First-principles data

Within DLPNO-CCSD(T)/CBS//B3LYP-D4 plus ωB97M-V/SMD solvation, the aqueous cleavage of the Si-H bond of Si(GeH3)F2-H (a cluster model of SiGe) by HF (3 further explicit waters, etchant at 1 mol/L, associative path) (remark: this method missed its lab check; the change with temperature is unreliable) is found to have a per-bond log10 TST rate (rate in s⁻¹) for 1 M etchant at T = 80 °C of 2.3.
Within ωB97M-V/C-PCM//B3LYP-D4, the aqueous cleavage of the Si-F bond of Si(SiH3)3-F (a cluster model of silicon after a halogen's etch) by water (helped by NH4⁺) (direct reaction in 1 M etchant without forming an adduct, 3 extra explicit solvent waters) (remark: this method missed its lab check; the change with temperature is unreliable) is found to have a per-bond log10 TST rate (rate in s⁻¹) for 1 M etchant at T = 80 °C of -3.1.
the aqueous cleavage of the Ge-Ge bond of GeH2(GeH3)-GeH3 (a cluster model of germanium) by HO2⁻ (keeping its O-O bond) (direct reaction in 1 M etchant without forming an adduct, 3 extra explicit solvent waters) was studied in r²SCAN-D4/SMD//B3LYP-D4 (remark: this method missed its lab check; the change with temperature is unreliable; ωB97M-V's barriers for Ge and SiGe are far above those from measured etch rates), where its per-bond log10 TST rate (rate in s⁻¹) for 1 M etchant at T = 80 °C equals -3.0.
Within DLPNO-CCSD(T)/CBS//B3LYP-D4 plus ωB97M-V/SMD solvation, the aqueous cleavage of the Si-Br bond of SiH3-Br by OH⁻ (3 further explicit waters, etchant at 1 mol/L, direct path with no adduct) (remark: this method missed its lab check; the change with temperature is unreliable; rough, as its top isn't a saddle) is found to have a per-bond log10 TST rate (rate in s⁻¹) for 1 M etchant at T = 80 °C of 7.0.
Within r²SCAN-D4/SMD//B3LYP-D4, the aqueous-phase hydrolysis of the W-O linkage by H3O⁺ in the WO2(OH)-OWO2OH cluster representing WO3 (microsolvated by 3 additional H2O, c(etchant) = 1 mol/L, bond hydrolysis) (remark: this method missed its lab check; the change with temperature is unreliable; probably too high, as the hydronium must stay beside the bond; the metal has fewer neighbors than in many solids, so may react far more easily than its film; the metal may hold too few waters; ωB97M-V's barriers on metals are below measured ones; forms with a further bridge, which can be much lower, were left out) is found to have a per-bond log10 TST rate (rate in s⁻¹) for 1 M etchant at T = 80 °C of 4.3 and a per-bond log10 TST rate (rate in s⁻¹) for 1 M etchant at T = 160 °C of 3.7.
Within PBE0-D3(BJ)/SMD//B3LYP-D4, the Si-Si oxidation step for Si in HCl/H2O2/H2O solution (cluster model: Si(SiH3)F2-SiH3) (nonconcerted oxidation, 3 additional explicit H₂O, 1 M preformed etchant complex) (remark: this method missed its lab check; the change with temperature is unreliable) is found to have a log10 of the Eyring rate constant per bond (s⁻¹) at 80 °C and 1 M preassociated etchant of 1.0.
Within LC-ωPBE-D3(BJ)/SMD//B3LYP-D4, aqueous F⁻ attack on cluster-modeled low-k organosilicate (Si(OSiH3)2(OH)-CH3) with Si-C bond rupture (associative pathway, 3 additional explicit waters, etchant concentration 1 mol/L) (remark: this method missed its lab check; the change with temperature is unreliable) is found to have a per-bond log10 TST rate (rate in s⁻¹) for 1 M etchant at T = 80 °C of -16.1.
the silicon nitride wet-etch step in which aqueous H3O⁺ breaks the Si-N bond of the model cluster Si(OH)3-N(SiH3)2 by acid hydrolysis (associative pathway, 3 additional explicit waters, etchant concentration 1 mol/L) was studied in PBE0-D3(BJ)/SMD//B3LYP-D4 (remark: this method missed its lab check; the change with temperature is unreliable; ωB97M-V's Si-N barriers are far below those from measured etch rates), where its per-bond log10 TST rate (rate in s⁻¹) for 1 M etchant at T = 80 °C equals 0.2 and its per-bond log10 TST rate (rate in s⁻¹) for 1 M etchant at T = 160 °C equals 0.6.